Relaxed structures from a DFT study of Ni on Ge's site at the 90° Shockley partial in Ge (Fd-3m)

They can include metastable forms and reference structures, such as a clean host or a free molecule. Learned potentials proposed many of the starting structures, and made any amorphous part.

The defect in the dipole's cell (Ge575Ni, charge -2), relaxed in r2SCAN:
576
Lattice="19.6666 -19.7399 -0.006 21.9507 19.7399 -0.0039 0 0 16.0607" pbc="T T T"
Ge 17.156 -13.595 0.023
Ge 24.104 -13.561 0.035
Ge 19.472 -12.762 0.023
Ge 26.372 -12.687 0.031
Ge 12.453 -10.305 0.021
Ge 7.802 -6.952 0.047
Ge 10.134 -6.047 0.042
Ge 36.994 0.347 -0.01
Ge 36.862 2.836 0.022
Ge 32.071 3.494 0.03
Ge 34.389 6.926 0.024
Ge 27.418 9.448 -0.001
Ge 22.748 10.277 -0.006
Ge 29.757 10.284 0.028
Ge 15.827 12.703 0.036
Ge 22.712 12.739 0.026
Ge 18.096 13.561 0.027
Ge 25.024 13.561 0.037
Ge 21.932 -16.861 0.078
Ge 17.235 -16.065 0.051
Ge 10.123 -3.523 0.064
Ge 5.274 -2.873 0.1
Ge 33.153 -2.853 0.103
Ge 39.456 -0.433 0.059
Ge 9.041 3.029 0.113
Ge 4.535 3.726 0.089
Ge 32.057 6.022 0.055
Ge 17.995 16.011 0.067
Ge 24.918 16.023 0.072
Ge 20.257 16.863 0.06
Ge 2.578 0.417 0.169
Ge 4.935 -0.412 0.25
Ge 32.474 -0.453 0.517
Ge 9.492 0.65 0.539
Ge 11.867 0.667 1.491
Ge 30.25 -0.677 1.66
Ge 16.453 -0.418 1.774
Ge 18.815 0.407 1.845
Ge 29.778 -10.222 1.949
Ge 27.513 -6.205 1.942
Ge 27.565 -3.776 1.919
Ge 20.774 -3.708 1.919
Ge 13.734 -3.634 1.898
Ge 29.86 -3.06 1.916
Ge 16.137 -2.868 1.899
Ge 23.104 -2.866 1.919
Ge 23.362 -0.41 1.882
Ge 25.698 0.424 1.857
Ge 19.104 2.86 1.902
Ge 26.063 2.871 1.934
Ge 12.308 3.049 1.865
Ge 28.463 3.647 1.939
Ge 21.438 3.699 1.918
Ge 14.622 3.755 1.885
Ge 14.679 6.196 1.927
Ge 10.122 7.104 1.944
Ge 13.657 -13.608 2.037
Ge 20.647 -13.579 2.035
Ge 15.981 -12.762 2.029
Ge 22.942 -12.746 2.034
Ge 15.967 -10.287 1.999
Ge 22.908 -10.291 1.996
Ge 18.295 -9.465 1.991
Ge 11.288 -9.434 2.031
Ge 25.198 -9.448 1.99
Ge 32.088 -7.086 1.954
Ge 18.334 -6.999 1.955
Ge 25.218 -7.007 1.958
Ge 11.306 -6.922 2.037
Ge 20.663 -6.171 1.952
Ge 34.347 -6.211 2.033
Ge 13.665 -6.121 1.955
Ge 28.539 6.126 1.985
Ge 21.548 6.161 1.952
Ge 7.852 6.257 2.049
Ge 30.9 6.922 2.044
Ge 16.981 6.996 1.951
Ge 23.88 6.988 1.964
Ge 16.999 9.442 1.989
Ge 30.916 9.428 2.044
Ge 23.912 9.454 1.997
Ge 12.435 10.241 1.957
Ge 19.293 10.279 1.994
Ge 26.242 10.274 2.01
Ge 19.25 12.734 2.026
Ge 26.216 12.747 2.039
Ge 21.541 13.571 2.033
Ge 18.448 -16.867 2.06
Ge 20.745 -16.037 2.071
Ge 6.591 -6.149 2.059
Ge 34.264 -3.769 2.072
Ge 6.511 -3.674 2.091
Ge 36.502 -2.885 2.074
Ge 8.83 -2.771 2.109
Ge 1.408 -0.426 2.133
Ge 40.635 0.4 2.075
Ge 33.346 2.774 2.103
Ge 5.689 2.894 2.105
Ge 35.672 3.653 2.052
Ge 7.91 3.825 2.107
Ge 21.429 16.031 2.064
Ge 23.722 16.854 2.079
Ge 36.064 -0.439 2.162
Ge 6.058 0.443 2.274
Ge 8.435 -0.327 2.473
Ge 33.679 0.325 2.463
Ge 12.935 -0.313 3.577
Ge 29.229 0.311 3.69
Ge 26.848 -0.42 3.823
Ge 15.334 0.423 3.758
Ge 30.942 -3.919 3.932
Ge 17.284 -3.705 3.916
Ge 24.217 -3.694 3.933
Ge 19.643 -2.881 3.924
Ge 26.532 -2.871 3.917
Ge 12.563 -2.764 3.896
Ge 19.918 -0.424 3.873
Ge 22.263 0.422 3.894
Ge 29.634 2.766 3.934
Ge 15.672 2.871 3.886
Ge 22.563 2.876 3.931
Ge 17.992 3.691 3.913
Ge 24.922 3.704 3.943
Ge 11.259 3.934 3.899
Ge 11.264 6.336 3.939
Ge 13.579 7.039 3.942
Ge 17.177 -13.57 4.042
Ge 24.102 -13.563 4.047
Ge 19.489 -12.746 4.039
Ge 26.369 -12.692 4.044
Ge 12.453 -10.295 4.038
Ge 19.461 -10.283 4.004
Ge 26.34 -10.258 4.002
Ge 14.792 -9.459 4.005
Ge 21.771 -9.454 3.999
Ge 28.63 -9.444 3.96
Ge 14.825 -6.973 3.968
Ge 21.806 -6.993 3.966
Ge 28.633 -7.026 3.951
Ge 30.949 -6.319 3.954
Ge 17.179 -6.172 3.958
Ge 24.115 -6.153 3.962
Ge 18.095 6.15 3.952
Ge 25.03 6.17 3.976
Ge 34.404 6.938 4.044
Ge 20.408 6.985 3.963
Ge 27.382 6.976 3.992
Ge 20.438 9.446 3.994
Ge 13.581 9.458 3.965
Ge 27.414 9.458 4.02
Ge 15.868 10.277 3.997
Ge 22.749 10.277 4.006
Ge 29.754 10.293 4.048
Ge 15.829 12.716 4.036
Ge 22.714 12.741 4.033
Ge 18.103 13.569 4.036
Ge 25.025 13.564 4.047
Ge 21.928 -16.861 4.083
Ge 17.275 -16.032 4.071
Ge 7.8 -6.944 4.065
Ge 10.135 -6.045 4.057
Ge 10.123 -3.522 4.079
Ge 33.162 -3.002 4.126
Ge 5.278 -2.871 4.107
Ge 39.597 -0.418 4.135
Ge 2.567 0.416 4.142
Ge 37.23 0.409 4.135
Ge 36.915 2.874 4.07
Ge 9.04 3.029 4.127
Ge 32.083 3.521 4.087
Ge 4.532 3.723 4.099
Ge 32.066 6.043 4.064
Ge 17.997 16.023 4.072
Ge 24.923 16.026 4.078
Ge 20.268 16.862 4.082
Ge 4.928 -0.411 4.239
Ge 32.71 -0.628 4.592
Ge 9.492 0.65 4.553
Ge 11.864 0.667 5.507
Ge 30.349 -0.648 5.597
Ge 16.449 -0.418 5.796
Ge 20.781 -3.704 5.937
Ge 27.598 -3.743 5.931
Ge 13.732 -3.633 5.915
Ge 29.91 -3.034 5.926
Ge 16.135 -2.867 5.917
Ge 23.114 -2.862 5.938
Ge 23.405 -0.409 5.89
Ge 18.809 0.409 5.874
Ge 25.765 0.417 5.858
Ge 19.1 2.862 5.922
Ge 26.081 2.869 5.943
Ge 12.307 3.049 5.882
Ge 21.434 3.7 5.941
Ge 14.62 3.756 5.902
Ge 14.679 6.198 5.947
Ge 15.995 -12.752 6.048
Ge 22.957 -12.732 6.05
Ge 15.972 -10.278 6.017
Ge 22.921 -10.277 6.012
Ge 29.779 -10.222 5.965
Ge 18.302 -9.459 6.008
Ge 11.291 -9.429 6.05
Ge 25.212 -9.433 6.006
Ge 32.091 -7.083 5.971
Ge 18.338 -6.993 5.972
Ge 25.236 -6.988 5.973
Ge 20.668 -6.166 5.97
Ge 27.536 -6.182 5.957
Ge 13.665 -6.119 5.971
Ge 28.486 3.636 5.952
Ge 28.547 6.121 5.993
Ge 21.546 6.162 5.97
Ge 16.981 6.997 5.962
Ge 23.875 6.991 5.985
Ge 10.121 7.103 5.959
Ge 17.002 9.443 5.997
Ge 23.91 9.458 6.013
Ge 12.436 10.242 5.973
Ge 19.297 10.277 6.004
Ge 26.239 10.279 6.029
Ge 19.26 12.732 6.032
Ge 21.553 13.563 6.045
Ge 18.483 -16.849 6.082
Ge 20.772 -16.02 6.087
Ge 13.668 -13.592 6.062
Ge 20.665 -13.563 6.052
Ge 11.305 -6.918 6.053
Ge 34.364 -6.238 6.056
Ge 6.587 -6.142 6.074
Ge 34.3 -3.805 6.114
Ge 6.508 -3.668 6.107
Ge 36.53 -2.889 6.09
Ge 8.828 -2.769 6.123
Ge 40.78 0.43 6.104
Ge 33.384 2.768 6.131
Ge 5.683 2.894 6.118
Ge 35.702 3.673 6.081
Ge 7.906 3.824 6.121
Ge 7.85 6.256 6.064
Ge 30.908 6.92 6.063
Ge 30.919 9.429 6.056
Ge 26.214 12.752 6.055
Ge 21.449 16.02 6.074
Ge 23.738 16.853 6.092
Ge 1.496 -0.421 6.155
Ge 36.173 -0.432 6.203
Ge 6.042 0.441 6.279
Ge 8.425 -0.326 6.482
Ge 33.791 0.326 6.524
Ge 12.926 -0.313 7.593
Ge 29.336 0.321 7.702
Ge 26.925 -0.412 7.832
Ge 15.323 0.423 7.774
Ge 17.288 -3.701 7.932
Ge 24.239 -3.683 7.947
Ge 19.649 -2.876 7.94
Ge 26.561 -2.857 7.936
Ge 12.559 -2.764 7.913
Ge 19.945 -0.422 7.887
Ge 22.306 0.419 7.91
Ge 15.669 2.869 7.902
Ge 22.575 2.875 7.945
Ge 17.987 3.696 7.93
Ge 11.256 3.935 7.915
Ge 19.471 -10.273 8.021
Ge 26.347 -10.25 8.018
Ge 14.797 -9.452 8.022
Ge 21.782 -9.444 8.016
Ge 28.637 -9.434 7.976
Ge 14.828 -6.968 7.984
Ge 21.817 -6.984 7.982
Ge 28.645 -7.014 7.969
Ge 30.96 -6.304 7.971
Ge 17.183 -6.168 7.975
Ge 24.129 -6.142 7.978
Ge 30.969 -3.901 7.957
Ge 29.669 2.779 7.952
Ge 24.937 3.696 7.959
Ge 18.091 6.156 7.969
Ge 25.035 6.165 7.989
Ge 11.262 6.338 7.956
Ge 13.577 7.046 7.96
Ge 20.406 6.986 7.978
Ge 27.389 6.964 8.007
Ge 20.439 9.444 8.007
Ge 13.579 9.468 7.986
Ge 27.416 9.451 8.033
Ge 15.876 10.264 8.012
Ge 22.749 10.277 8.024
Ge 18.121 13.555 8.045
Ge 21.937 -16.856 8.106
Ge 17.302 -16.015 8.089
Ge 17.194 -13.555 8.06
Ge 24.108 -13.557 8.065
Ge 19.504 -12.734 8.055
Ge 26.374 -12.685 8.061
Ge 12.458 -10.288 8.056
Ge 7.798 -6.944 8.077
Ge 10.132 -6.043 8.073
Ge 10.119 -3.519 8.095
Ge 5.279 -2.869 8.127
Ge 39.712 -0.414 8.115
Ge 37.4 0.437 8.099
Ge 36.951 2.884 8.091
Ge 9.036 3.031 8.143
Ge 32.116 3.526 8.112
Ge 4.539 3.729 8.118
Ge 32.082 6.048 8.081
Ge 34.416 6.948 8.068
Ge 29.753 10.292 8.061
Ge 15.85 12.695 8.055
Ge 22.716 12.739 8.052
Ge 25.027 13.564 8.066
Ge 18.03 16.005 8.079
Ge 24.925 16.025 8.099
Ge 20.296 16.856 8.086
Ge 33.202 -3.022 8.158
Ge 2.599 0.423 8.181
Ge 4.947 -0.408 8.27
Ge 32.793 -0.647 8.648
Ge 9.479 0.65 8.569
Ge 11.855 0.666 9.522
Ge 30.437 -0.616 9.652
Ge 16.448 -0.417 9.805
Ge 13.731 -3.633 9.93
Ge 29.94 -2.995 9.946
Ge 16.134 -2.867 9.931
Ge 23.458 -0.408 9.909
Ge 18.809 0.41 9.876
Ge 25.847 0.406 9.894
Ge 19.103 2.863 9.933
Ge 12.303 3.047 9.897
Ge 14.617 3.754 9.916
Ge 15.979 -10.271 10.034
Ge 22.927 -10.272 10.029
Ge 29.784 -10.211 9.983
Ge 18.307 -9.453 10.024
Ge 25.218 -9.424 10.022
Ge 32.098 -7.051 9.999
Ge 18.344 -6.988 9.987
Ge 25.249 -6.978 9.991
Ge 20.675 -6.161 9.985
Ge 27.55 -6.165 9.974
Ge 13.664 -6.119 9.987
Ge 20.792 -3.699 9.95
Ge 27.625 -3.726 9.953
Ge 23.129 -2.857 9.953
Ge 26.1 2.863 9.959
Ge 28.504 3.618 9.981
Ge 21.438 3.702 9.952
Ge 28.555 6.108 10.009
Ge 14.677 6.195 9.96
Ge 21.547 6.165 9.984
Ge 16.979 6.998 9.982
Ge 23.879 6.989 9.998
Ge 10.123 7.112 9.976
Ge 17 9.444 10.021
Ge 23.91 9.455 10.029
Ge 12.436 10.266 9.994
Ge 19.299 10.268 10.018
Ge 26.24 10.275 10.044
Ge 19.264 12.717 10.047
Ge 18.483 -16.853 10.108
Ge 20.772 -16.02 10.108
Ge 13.687 -13.586 10.081
Ge 20.666 -13.562 10.072
Ge 16.006 -12.742 10.065
Ge 22.959 -12.729 10.068
Ge 11.29 -9.427 10.066
Ge 11.304 -6.917 10.068
Ge 34.387 -6.249 10.067
Ge 6.588 -6.146 10.091
Ge 34.34 -3.825 10.143
Ge 6.506 -3.67 10.125
Ge 36.566 -2.897 10.077
Ge 8.826 -2.77 10.142
Ge 36.376 -0.42 10.106
Ge 40.783 0.425 10.142
Ge 5.687 2.898 10.139
Ge 35.725 3.68 10.104
Ge 7.909 3.829 10.14
Ge 7.853 6.262 10.082
Ge 30.909 6.921 10.076
Ge 30.919 9.429 10.066
Ge 26.214 12.749 10.072
Ge 21.553 13.562 10.064
Ge 21.45 16.019 10.096
Ge 23.738 16.853 10.112
Ge 1.499 -0.419 10.182
Ge 33.417 2.783 10.155
Ge 6.045 0.444 10.312
Ge 34.081 0.376 10.412
Ge 8.426 -0.326 10.507
Ge 12.928 -0.313 11.606
Ge 29.497 0.282 11.845
Ge 15.327 0.422 11.786
Ge 17.287 -3.703 11.944
Ge 19.648 -2.877 11.949
Ge 12.56 -2.764 11.928
Ge 19.935 -0.422 11.886
Ge 27.02 -0.423 11.881
Ge 22.291 0.419 11.898
Ge 15.67 2.869 11.915
Ge 17.989 3.694 11.943
Ge 11.257 3.934 11.93
Ge 19.466 -10.28 12.037
Ge 26.36 -10.232 12.034
Ge 14.794 -9.456 12.037
Ge 21.778 -9.447 12.031
Ge 28.652 -9.401 11.992
Ge 14.828 -6.971 11.999
Ge 21.818 -6.986 11.997
Ge 28.676 -6.97 11.987
Ge 17.181 -6.17 11.988
Ge 30.989 -6.203 11.994
Ge 24.13 -6.143 11.994
Ge 31.021 -3.766 12.005
Ge 24.248 -3.683 11.962
Ge 26.573 -2.855 11.959
Ge 29.704 2.762 11.974
Ge 22.576 2.875 11.954
Ge 24.94 3.695 11.967
Ge 18.093 6.153 11.984
Ge 25.037 6.163 12.001
Ge 11.263 6.337 11.97
Ge 13.577 7.042 11.972
Ge 20.406 6.988 11.995
Ge 27.393 6.959 12.02
Ge 20.437 9.448 12.029
Ge 27.418 9.446 12.047
Ge 13.58 9.462 11.996
Ge 15.871 10.271 12.037
Ge 22.749 10.277 12.04
Ge 21.935 -16.856 12.127
Ge 17.279 -16.033 12.11
Ge 17.182 -13.57 12.079
Ge 24.112 -13.551 12.082
Ge 19.493 -12.742 12.074
Ge 26.38 -12.673 12.077
Ge 12.457 -10.291 12.069
Ge 7.799 -6.949 12.094
Ge 10.132 -6.045 12.089
Ge 10.12 -3.521 12.111
Ge 5.276 -2.87 12.146
Ge 33.289 -2.897 12.147
Ge 36.93 2.848 12.128
Ge 4.539 3.732 12.136
Ge 32.082 6.034 12.079
Ge 34.405 6.946 12.076
Ge 29.756 10.287 12.076
Ge 15.838 12.705 12.091
Ge 22.713 12.739 12.071
Ge 18.119 13.538 12.055
Ge 25.025 13.563 12.083
Ge 18.024 15.976 12.083
Ge 24.92 16.025 12.119
Ge 20.285 16.847 12.108
Ge 39.694 -0.427 12.152
Ge 2.578 0.419 12.218
Ge 37.373 0.391 12.158
Ge 9.038 3.029 12.159
Ge 32.125 3.516 12.164
Ge 4.934 -0.41 12.296
Ge 9.485 0.65 12.587
Ge 33.615 -0.478 12.666
Ge 11.861 0.666 13.538
Ge 16.452 -0.418 13.818
Ge 13.733 -3.634 13.943
Ge 16.136 -2.868 13.944
Ge 30.5 -0.565 13.945
Ge 35.966 -0.573 13.916
Ge 23.412 -0.412 13.896
Ge 18.813 0.409 13.887
Ge 25.776 0.405 13.859
Ge 19.103 2.862 13.947
Ge 12.307 3.048 13.912
Ge 14.62 3.754 13.931
Ge 15.959 -10.303 14.047
Ge 22.922 -10.278 14.043
Ge 29.778 -10.218 13.994
Ge 18.289 -9.472 14.037
Ge 25.214 -9.427 14.037
Ge 32.083 -7.071 13.998
Ge 18.333 -7.003 14
Ge 25.246 -6.982 14.006
Ge 20.664 -6.171 13.997
Ge 27.545 -6.161 13.993
Ge 13.664 -6.12 14.001
Ge 20.781 -3.707 13.96
Ge 27.629 -3.722 13.975
Ge 29.929 -2.95 14.011
Ge 23.115 -2.864 13.96
Ge 26.094 2.857 13.967
Ge 28.502 3.612 13.985
Ge 21.438 3.7 13.963
Ge 28.557 6.102 14.021
Ge 14.679 6.195 13.974
Ge 21.548 6.163 13.998
Ge 16.981 6.996 13.997
Ge 23.88 6.988 14.011
Ge 10.12 7.107 13.989
Ge 17 9.442 14.038
Ge 23.911 9.455 14.044
Ge 12.429 10.252 13.998
Ge 19.294 10.279 14.041
Ge 18.47 -16.863 14.122
Ge 20.761 -16.027 14.126
Ge 13.63 -13.66 14.082
Ge 20.659 -13.57 14.086
Ge 15.957 -12.786 14.075
Ge 22.953 -12.734 14.083
Ge 11.289 -9.432 14.08
Ge 11.305 -6.921 14.083
Ge 34.349 -6.23 14.1
Ge 6.588 -6.148 14.106
Ge 6.507 -3.673 14.141
Ge 36.554 -2.952 14.084
Ge 35.577 3.579 14.094
Ge 7.851 6.258 14.096
Ge 30.916 6.908 14.086
Ge 30.921 9.418 14.081
Ge 26.241 10.274 14.056
Ge 19.252 12.734 14.076
Ge 26.214 12.748 14.086
Ge 21.547 13.562 14.084
Ge 21.436 16.018 14.117
Ge 23.726 16.851 14.133
Ge 34.292 -3.8 14.172
Ge 8.827 -2.771 14.158
Ge 1.461 -0.425 14.222
Ge 40.724 0.412 14.19
Ge 33.282 2.495 14.167
Ge 5.686 2.895 14.154
Ge 7.908 3.826 14.155
Ge 6.046 0.442 14.328
Ni 32.533 0.333 14.43
Ge 8.428 -0.327 14.523
Ge 12.934 -0.314 15.621
Ge 29.124 0.305 15.812
Ge 15.332 0.422 15.801
Ge 12.563 -2.765 15.942
Ge 19.934 -0.425 15.902
Ge 26.779 -0.423 15.904
Ge 22.287 0.418 15.912
Ge 15.672 2.869 15.93
Ge 11.258 3.935 15.944
Ge 19.452 -10.296 16.049
Ge 26.345 -10.252 16.048
Ge 14.789 -9.462 16.049
Ge 21.764 -9.462 16.044
Ge 28.635 -9.433 16.006
Ge 14.826 -6.975 16.012
Ge 21.801 -7 16.01
Ge 28.644 -7.012 16
Ge 30.959 -6.296 16.005
Ge 17.179 -6.172 16.002
Ge 24.109 -6.159 16.006
Ge 30.98 -3.893 15.999
Ge 17.286 -3.705 15.958
Ge 24.214 -3.702 15.975
Ge 19.647 -2.88 15.963
Ge 26.523 -2.875 15.968
Ge 29.624 2.744 16.016
Ge 22.572 2.874 15.968
Ge 17.992 3.692 15.958
Ge 24.934 3.695 15.975
Ge 18.094 6.151 15.999
Ge 25.037 6.163 16.014
Ge 11.262 6.337 15.983
Ge 13.577 7.042 15.985
Ge 20.407 6.987 16.01
Ge 27.392 6.963 16.028
Ge 20.437 9.448 16.044
Ge 13.576 9.462 16.006
Ge 15.867 10.269 16.049
